Calculated properties

KVF3 in I4/mcm; r2SCAN+U; maximum altermagnetic spin splitting: 0.00 eV; average altermagnetic spin splitting: 0.001 eV; stabilization energy of the best altermagnetic state over the best non-altermagnetic state: 9.9 meV per magnetic atom
KCrBr3 in Cc; r2SCAN+rVV10; maximum altermagnetic spin splitting: 0.17 eV; average altermagnetic spin splitting: 0.049 eV; stabilization energy of the best altermagnetic state over the best non-altermagnetic state: 13.6 meV per magnetic atom
Ca2LuRuO6 in P21/c; DFT (r2SCAN); maximum altermagnetic spin splitting: 0.17 eV; average altermagnetic spin splitting: 0.028 eV; stabilization energy of the best altermagnetic state over the best non-altermagnetic state: 0.0 meV per magnetic atom
MgFe3O2(PO4)2 in C2; r2SCAN+U; maximum altermagnetic spin splitting: 0.54 eV; average altermagnetic spin splitting: 0.198 eV; stabilization energy of the best altermagnetic state over the best non-altermagnetic state: 12.8 meV per magnetic atom